crystal & symmetry & case & functional & remark & result \\
\hline
gas-phase dissociative electron attachment e⁻ + RuMe2 → RuMe + CH3⁻ & - & - & B2GP-PLYP-D3(BJ)//ωB97X-D3(BJ) & not checked against measurements & thermochemical threshold energy at 0 K 2.34 eV \\
InGaZnO4 (space group R3m) doped with 3.1×10²¹ cm⁻³ S on 6.25% of the O sites & - & crystal with Ga and Zn in separate layers, periodic array of neutral dopants, site beside 1 Ga and 3 Zn, at the undoped r2SCAN lattice, site symmetry 3m, no spin-orbit coupling & TASK on r2SCAN geometries & not checked against measurements; another form is close in energy, and other methods may prefer it & band velocity relative to the undoped band's (corrected for the array's band folding, conduction band, at the level that one electron per dopant would reach) 1; spectral weight kept by the unfolded band (conduction band, at the level that one electron per dopant would reach) 91 %; share of the band on S (conduction band, at the level that one electron per dopant would reach) 2.4 %; share of the band on the replaced atom before doping (conduction band, at the level that one electron per dopant would reach) 2.4 % \\
Ru(10-10) slab, initially bare, with O surface coverage of 4.4 atoms per square nanometre & - & removal of one surface atom as RuO3(g), 0.92 nm² surface cell & rev-vdW-DF2//r2SCAN+rVV10 & not checked against measurements; an upper bound; r2SCAN+rVV10's magnetism here may be an artefact & removal energy (at the easiest site found, with any ligands taken from the surface) 8.66 eV \\
gas-phase ion-pair formation e⁻ + Se(SiMe3)F → Se(SiMe3)⁺ + F⁻ + e⁻ & - & - & r2SCAN-D4//ωB97X-D3(BJ) & not checked against measurements & thermochemical threshold energy at 0 K 8.41 eV \\
indium nitride InN & - & P_{In} defect, q = +2, defect density 1×10²⁰ cm⁻³, without phonon-carrier scattering, orientational average & HSE06 (partly with r2SCAN force constants) + T-matrix and Boltzmann transport & the same calculation in r2SCAN missed its lab check on dopants that give free carriers; the defect's scattering is probably a little low & reduction of the lattice thermal conductivity at 300 K 54 %; added thermal resistivity at 300 K 9.1 m K/kW \\
Ir3/W(110) & - & not reacted with the substrate & RPBE & the same calculation in r2SCAN+rVV10 missed its lab check & energy of the heaped or upright form less the flat-lying form 2.60 eV \\
diamond cubic Si & Fd-3m & interstitial Mn, charge +1, spin 2, about C3v symmetry, nucleus: Si with 4 Si at 2.35 to 2.36 Å, 4.53 Å from the atom with the most spin, mean of 6 alike & HSE06 & the isotropic part lacks core polarization & isotropic ²⁹Si hyperfine coupling a -2.31 MHz; axial ²⁹Si hyperfine coupling b (A∥ = a + 2b) -0.29 MHz \\
hydroxylated monoclinic ZrO2(-111), with 4.5 bridging OH per nm² & - & reaction butanal → butanal* (bound by its C and its O), 1.33 nm² cell & r2SCAN+rVV10 & not checked against measurements & reaction energy (from the separated reactants to the adsorbed products) -1.19 eV \\
anion dissociation (BiF3⁻ → BiF2⁻ + F, gas phase) & - & - & ωB97M-V//ωB97X-D3(BJ) & not checked against measurements; a ground state's spin is unsure & dissociation energy at 0 K 4.17 eV \\
Pd2B & Pnnm & - & PBEsol & not checked against measurements & product ρλ of resistivity and mean free path (constant mean free path, along a) 12.8 ×10⁻¹⁶ Ω m²; product ρλ of resistivity and mean free path (constant mean free path, along b) 7.63 ×10⁻¹⁶ Ω m²; product ρλ of resistivity and mean free path (constant mean free path, along c) 22.7 ×10⁻¹⁶ Ω m²; product ρλ of resistivity and mean free path (constant mean free path, averaged over directions) 11.8 ×10⁻¹⁶ Ω m² \\
gaseous WCl5⁻ & - & triplet, anion of: tungsten pentachloride & r2SCAN-D4//ωB97X-D3(BJ) & the singlet is spin-contaminated, so the true gap is probably about twice this & electronic energy of the singlet relative to the triplet 0.33 eV \\
vacancy at a Se site in free-standing monolayer puckered GeSe & - & - & HSE06 & such values missed their lab check & transition level above valence band (+1/0) 0.15 eV; transition level below conduction band (+1/0) 1.76 eV; transition level relative to the vacuum level (+1/0) -4.97 eV; transition level above valence band (0/-1) 1.31 eV; transition level below conduction band (0/-1) 0.60 eV; transition level relative to the vacuum level (0/-1) -3.81 eV \\